HSE06 predicts that BeTlSbCl6 [P3, trigonal] has a calculated bandgap energy of 4.7 eV.